First-principles data

HfTa4Nb5 (P4/mmm) / DFT-PBEsol / density of states within about 0.2 eV of the Fermi level 1.473 states/eV per atom
TaRu3Ge2, (101) film, about 11 Å thick (on the ordered crystal's own axes), with Pd for the outermost Ru / DFT-HSE06 / density of states within about 0.2 eV of the Fermi level 0.336 states/eV per atom
(100)-oriented NSb<sub>2</sub>Sr<sub>4</sub> surface (I4/mmm), 5.0 Å thin film / r2SCAN+SOC (remark: doubtful) / density of states within about 0.2 eV of the Fermi level 0.983 states/eV per atom
rocksalt yttrium monoselenide / WC / density of states within about 0.2 eV of the Fermi level 0.492 states/eV per atom / mean Fermi velocity 8.491 10⁵ m/s
(110)-oriented FeV<sub>2</sub>W surface (Fm-3m), 8.3 Å thin film / HSE12 (remark: doubtful) / density of states within about 0.2 eV of the Fermi level 0.413 states/eV per atom
(11-20)-oriented CuGaY<sub>4</sub>Zn<sub>2</sub> surface (R-3m), 12.4 Å thin film / DFT-PBEsol / density of states within about 0.2 eV of the Fermi level 0.902 states/eV per atom
Al<sub>2</sub>Ga<sub>3</sub>P<sub>2</sub>Sb<sub>3</sub> (R3m) / DFT-PBEsol / density of states within about 0.2 eV of the Fermi level 0.030 states/eV per atom
Au4Ag3Sn2 (C2/m), (110) surface, 7.7 Å film / DFT-r2SCAN / density of states within about 0.2 eV of the Fermi level 0.314 states/eV per atom
Au6Ag2Ge (Cmmm), (110) surface, 13.8 Å film / TM / density of states within about 0.2 eV of the Fermi level 0.365 states/eV per atom
Ti4Rh5Al (P4/mmm), (110) surface, 8.2 Å film / AM05 / density of states within about 0.2 eV of the Fermi level 0.951 states/eV per atom
MgMnPtRh, (110)-cut slab, ca. 9 Å thick, outermost magnesium exchanged for cadmium / DFT-r2SCAN / density of states within about 0.2 eV of the Fermi level 0.513 states/eV per atom / spin polarisation near the Fermi level 1.87 % / largest spin moment on one atom 4.213 μB
CuGa<sub>5</sub>Ti<sub>4</sub> (P4/m) / DFT-r2SCAN / density of states within about 0.2 eV of the Fermi level 0.568 states/eV per atom
Ti3TaIn2C2 (P3m1), (11-20) surface, 4.7 Å film / DFT-HSE06 / density of states within about 0.2 eV of the Fermi level 0.428 states/eV per atom
AuCa<sub>6</sub>Sb<sub>2</sub>, (10-10)-cut slab, roughly 14 angstroms thick, using the ordered phase's crystallographic axes, outermost calcium atoms replaced by barium / DFT-r2SCAN / density of states within about 0.2 eV of the Fermi level 0.477 states/eV per atom
(010)-oriented GeSi<sub>5</sub>VW<sub>2</sub> surface (Fmm2), 13.6 Å thin film / DFT-r2SCAN / density of states within about 0.2 eV of the Fermi level 0.503 states/eV per atom
(001)-oriented Ta<sub>10</sub>W surface (C2/m), 6.2 Å thin film / DFT (LDA) / density of states within about 0.2 eV of the Fermi level 1.105 states/eV per atom
(11-20)-oriented B<sub>4</sub>YZr surface (P6/mmm), 6.4 Å thin film / DFT-HSE06 / density of states within about 0.2 eV of the Fermi level 0.385 states/eV per atom
(100)-oriented N<sub>4</sub>Sc<sub>4</sub>Ti surface (I4/m), 10.4 Å thin film / DFT-HSE06 / density of states within about 0.2 eV of the Fermi level 0.335 states/eV per atom
(11-20)-oriented C<sub>4</sub>HfSi<sub>2</sub>Ta surface (P3m1), 8.1 Å thin film / DFT-HSE06 / density of states within about 0.2 eV of the Fermi level 0.077 states/eV per atom
Ba<sub>2</sub>GaSe (Cmcm) / DFT-PBEsol / density of states within about 0.2 eV of the Fermi level 0.773 states/eV per atom
(110)-oriented Au<sub>4</sub>NiZn<sub>3</sub> surface (P4/mmm), 6.6 Å thin film / AM05 (remark: doubtful) / density of states within about 0.2 eV of the Fermi level 0.502 states/eV per atom
(010)-oriented AlRu<sub>3</sub>Sc<sub>2</sub> surface (Cmmm), 19.7 Å thin film / vdW-DF3-opt2 / density of states within about 0.2 eV of the Fermi level 0.942 states/eV per atom
HfIn<sub>2</sub>, (010)-cut slab, ca. 14 Å thick, outermost indium exchanged for aluminum / DFT-PBEsol / density of states within about 0.2 eV of the Fermi level 0.423 states/eV per atom
AuCu<sub>2</sub>Mg<sub>3</sub>Y<sub>3</sub> (P-62m) / r2SCAN+SOC / density of states within about 0.2 eV of the Fermi level 0.849 states/eV per atom
In2AlSb3 (Pmmn), (100) surface, 7.5 Å film / SOGGA / density of states within about 0.2 eV of the Fermi level 0.470 states/eV per atom
(010)-oriented Ge<sub>4</sub>La<sub>3</sub>Pt<sub>2</sub> surface (C2/m), 8.7 Å thin film / DFT-PBEsol / density of states within about 0.2 eV of the Fermi level 0.741 states/eV per atom
(100)-oriented AuBaSc surface (P4/nmm), 12.0 Å thin film / HSE03+SOC / density of states within about 0.2 eV of the Fermi level 0.956 states/eV per atom
Ag<sub>2</sub>Mg<sub>3</sub>Rh, (101)-cut slab, approximately 9 Å thick, indexed in the unit cell of the ordered structure / DFT-r2SCAN (remark: doubtful) / density of states within about 0.2 eV of the Fermi level 0.344 states/eV per atom
NbPdSi (Pnma), (010) surface, 9.4 Å film / optB88-vdW / density of states within about 0.2 eV of the Fermi level 0.768 states/eV per atom
(100)-oriented Ca<sub>2</sub>Ga<sub>2</sub>Sr surface (I4/mmm), 7.3 Å thin film / DFT-r2SCAN / density of states within about 0.2 eV of the Fermi level 0.779 states/eV per atom
(100)-oriented NNbZr surface (P4/nmm), 9.9 Å thin film / DFT-HSE06 / density of states within about 0.2 eV of the Fermi level 0.395 states/eV per atom
Ca2YGa6, (10-10) film, about 13 Å thick ({11-20} on the underlying hexagonal axes), with Sr for the outermost Ca / DFT-r2SCAN / density of states within about 0.2 eV of the Fermi level 0.474 states/eV per atom